Computed values

crystal, symmetry, case, functional, remark, result
Y2(SO4)3, R-3c, electrons, HSE06 + SOC, "The electrons are so heavy that they may hop rather than move in bands, which the calculation assumes", Seebeck coefficient at 300 K (doping 1e+18 per cm³) -659 μV/K; Seebeck coefficient at 300 K (doping 1e+19 per cm³) -462 μV/K; Seebeck coefficient at 300 K (doping 1e+20 per cm³) -273 μV/K
B6Ba7O18Pd, "R-3, #148", hole transport, HSE06 + SOC, "The holes are so heavy that they may hop rather than move in bands, which the calculation assumes", Seebeck coefficient at 300 K (doping 1e+18 per cm³) 755 μV/K; Seebeck coefficient at 300 K (doping 1e+19 per cm³) 556 μV/K; Seebeck coefficient at 300 K (doping 1e+20 per cm³) 357 μV/K; Seebeck coefficient at 300 K (doping 1e+21 per cm³) 154 μV/K
As2Se3 (arsenic selenide), "P-1, #2", CB electrons, HSE06 + SOC, -, Seebeck coefficient at 300 K (doping 1e+21 per cm³) -29 μV/K
O2SnZn, "C2/m, #12", CB electrons, r²SCAN + SOC, -, Seebeck coefficient at 300 K (doping 1e+21 per cm³) -27 μV/K
Ag2SeO3 (silver selenite), "P2_1/c, #14", CB electrons, HSE06 + SOC, -, Seebeck coefficient at 300 K (doping 1e+21 per cm³) -28 μV/K
ordered MgTe0.8Se0.2, "P3m1, #156", CB electrons, HSE06 + SOC, -, Seebeck coefficient at 300 K (doping 1e+18 per cm³) -336 μV/K; Seebeck coefficient at 300 K (doping 1e+19 per cm³) -144 μV/K; Seebeck coefficient at 300 K (doping 1e+20 per cm³) -20 μV/K
F8I2Pb5, "R3m, #160", hole transport, r²SCAN + SOC, -, Seebeck coefficient at 300 K (doping 1e+18 per cm³) 487 μV/K; Seebeck coefficient at 300 K (doping 1e+19 per cm³) 289 μV/K; Seebeck coefficient at 300 K (doping 1e+20 per cm³) 99 μV/K; Seebeck coefficient at 300 K (doping 1e+21 per cm³) 50 μV/K
GaLaOSe2, "Pca2_1, #29", CB electrons, HSE06 + SOC, -, Seebeck coefficient at 300 K (doping 1e+21 per cm³) -26 μV/K
Ga2Hf, "I4_1/amd, #141", CB electrons, HSE06 + SOC, -, Seebeck coefficient at 300 K (doping 1e+18 per cm³) 3 μV/K; Seebeck coefficient at 300 K (doping 1e+19 per cm³) 3 μV/K; Seebeck coefficient at 300 K (doping 1e+20 per cm³) 3 μV/K
MgSb4Te7, "P-3m1, #164", CB electrons, r²SCAN + SOC, "The undoped crystal's own electrons and holes change the coefficient by 10 μV/K or more up to 10¹⁸ per cm³ at 300 K, up to 10¹⁹ at 600 K and up to 10¹⁹ at 900 K, and the second set's often at heavier doping and lower temperature too. Those values hang on the gap, and on giving electrons and holes the same relaxation time. r2SCAN can close a real gap. HSE06 gives these bands a gap of 0.12 eV", Seebeck coefficient at 300 K (doping 1e+20 per cm³) -34 μV/K
La2Si2O7 (lanthanum disilicate), "P2_1/c, #14", CB electrons, r²SCAN + SOC, -, Seebeck coefficient at 300 K (doping 1e+21 per cm³) -33 μV/K
Ba2Ni3O8, "C2/m, #12", hole transport, HSE06 + SOC, -, Seebeck coefficient at 300 K (doping 1e+18 per cm³) 711 μV/K; Seebeck coefficient at 300 K (doping 1e+19 per cm³) 512 μV/K; Seebeck coefficient at 300 K (doping 1e+20 per cm³) 314 μV/K; Seebeck coefficient at 300 K (doping 1e+21 per cm³) 123 μV/K
CrLa6O12, "R-3, #148", hole transport, HSE06 + SOC, "The holes are so heavy that they may hop rather than move in bands, which the calculation assumes", Seebeck coefficient at 300 K (doping 1e+18 per cm³) 770 μV/K; Seebeck coefficient at 300 K (doping 1e+19 per cm³) 572 μV/K; Seebeck coefficient at 300 K (doping 1e+20 per cm³) 374 μV/K; Seebeck coefficient at 300 K (doping 1e+21 per cm³) 178 μV/K
AgC2N3 (silver dicyanamide), "P3_121, #152", CB electrons, r²SCAN + SOC, -, Seebeck coefficient at 300 K (doping 1e+18 per cm³) -517 μV/K; Seebeck coefficient at 300 K (doping 1e+19 per cm³) -320 μV/K; Seebeck coefficient at 300 K (doping 1e+20 per cm³) -137 μV/K; Seebeck coefficient at 300 K (doping 1e+21 per cm³) -25 μV/K
AsGe2S2, "C2/m, #12", hole transport, r²SCAN + SOC, "The undoped crystal's own electrons and holes change the coefficient by 10 μV/K or more up to 10²¹ per cm³ at 300 K, up to 10²¹ at 600 K and up to 10²¹ at 900 K, and the second set's often at heavier doping and lower temperature too. Those values hang on the overlap, and on giving electrons and holes the same relaxation time. r2SCAN can close a real gap. HSE06 gives these bands no gap", Seebeck coefficient at 300 K (doping 1e+19 per cm³) 5 μV/K